r²SCAN gives Nb2AlC in R-3m a ρ0λ along c of 13.15 10⁻¹⁶ Ω m².

r²SCAN predicts that Pt3Pd2Cu in P-3m1 has a ρ0λ along c of 8.783 10⁻¹⁶ Ω m².

PBEsol predicts that RhPtNiAl3 in P3m1 (-3% equibiaxial strain in (0001)) has a ρ0λ along c of 8.336 10⁻¹⁶ Ω m², an energy difference ΔE with respect to the unstrained lattice of 28.81 meV/atom and a direction-averaged in-plane stress σip (positive for tension) of -11.80 GPa.

PBEsol predicts that Al2Ni3As in R-3m has a ρ0λ along c of 10.07 10⁻¹⁶ Ω m², a ν (Hill average) of 0.334, a longitudinal acoustic velocity (polycrystalline average) of 6.048 km/s, a transverse acoustic velocity vT in polycrystalline form of 3.022 km/s and an elastic Debye temperature θD of 434.7 K.

r²SCAN gives LaPt2Al3 in P6/mmm a ρ0λ along c of 12.97 10⁻¹⁶ Ω m².

PBEsol gives AlAu in P-3m1 (2/2 SL) a ρ0λ along c of 15.71 10⁻¹⁶ Ω m².

r²SCAN gives Li3Zn in P4/mmm a ρ0λ along c of 11.19 10⁻¹⁶ Ω m².

r²SCAN gives CuAgSn in P4/nmm a ρ0λ along c of 11.75 10⁻¹⁶ Ω m².

r²SCAN predicts that La2RhCuC in P4/mmm has a ρ0λ along c of 16.93 10⁻¹⁶ Ω m².

PBEsol gives In3P2As in P-3m1 (+0.5% uniaxial strain parallel to [0001]) a ρ0λ along c of 10.49 10⁻¹⁶ Ω m², an energy difference ΔE with respect to the unstrained lattice of 0.157 meV/atom and a uniaxial tensile stress (negative in compression) of 0.362 GPa.

r²SCAN predicts that LuPd2Si2 in I4/mmm has a ρ0λ along c of 7.446 10⁻¹⁶ Ω m².

r²SCAN gives LaRh2PtB in P4/mmm a ρ0λ along c of 69.86 10⁻¹⁶ Ω m².

r²SCAN predicts that Ca2Al3Ge in P-6m2 has a ρ0λ along c of 48.34 10⁻¹⁶ Ω m².

r²SCAN predicts that ZrRuCoSi2 in I-4m2 has a ρ0λ along c of 10.21 10⁻¹⁶ Ω m².

r²SCAN predicts that CaHf2Ir2 in I4/mmm has a ρ0λ along c of 12.73 10⁻¹⁶ Ω m².

r²SCAN gives TaRu2RhAl2 in P4mm (remark: doubtful) a ρ0λ along c of 89.48 10⁻¹⁶ Ω m².

PBEsol predicts that Sr3CaMg2 in P4/mmm has a ρ0λ along c of 28.88 10⁻¹⁶ Ω m², a ν (Hill average) of 0.254, a longitudinal acoustic velocity (polycrystalline average) of 3.607 km/s, a transverse acoustic velocity vT in polycrystalline form of 2.071 km/s and an elastic Debye temperature θD of 202.1 K.

r²SCAN gives BaZnGe in P63/mmc a ρ0λ along c of 136.6 10⁻¹⁶ Ω m².

PBEsol predicts that MgPt2 in P-62m has a ρ0λ along c of 13.86 10⁻¹⁶ Ω m².

PBEsol gives LaMo2Si2N in I4/mmm a ρ0λ along c of 84.76 10⁻¹⁶ Ω m².

r²SCAN predicts that TaTiMoRh in P4mm has a ρ0λ along c of 36.30 10⁻¹⁶ Ω m².

r²SCAN gives Y2NiMg in P4/mmm a ρ0λ along c of 16.86 10⁻¹⁶ Ω m².

r²SCAN predicts that In2AlP3 in P-3m1 (-3% biaxial strain in the (0001) plane, other dimensions held) has a ρ0λ along c of 13.99 10⁻¹⁶ Ω m², an energy difference ΔE with respect to the unstrained lattice of 24.67 meV/atom and a direction-averaged in-plane stress σip (positive for tension) of -7.414 GPa.

r²SCAN predicts that LaScAs in P4/nmm has a ρ0λ along c of 38.93 10⁻¹⁶ Ω m².

r²SCAN predicts that Ti2Au in I4/mcm has a ρ0λ along c of 8.141 10⁻¹⁶ Ω m².

PBEsol gives WCu5 in P-62m a ρ0λ along c of 16.03 10⁻¹⁶ Ω m², a ν (Hill average) of 0.343, a longitudinal acoustic velocity (polycrystalline average) of 5.005 km/s, a transverse acoustic velocity vT in polycrystalline form of 2.446 km/s and an elastic Debye temperature θD of 356.2 K.

r²SCAN predicts that WNbC in P-3m1 has a ρ0λ along c of 11.20 10⁻¹⁶ Ω m².

N12 gives ZrTiB4 in P6/mmm (1/1 SL) a ρ0λ along c of 31.58 10⁻¹⁶ Ω m².

r²SCAN predicts that TaTi2Mo3 in P4/mmm has a ρ0λ along c of 5.566 10⁻¹⁶ Ω m².

r²SCAN predicts that Ti5Rh in P4/mmm has a ρ0λ along c of 25.12 10⁻¹⁶ Ω m².

r²SCAN predicts that CaCo2GeP in I4mm (constrained to the SrCo2GeP lattice) has a ρ0λ along c of 20.79 10⁻¹⁶ Ω m².

PBEsol gives Ca2Au in I4/mmm (on the lattice of Ca2Rh) a ρ0λ along c of 12.08 10⁻¹⁶ Ω m².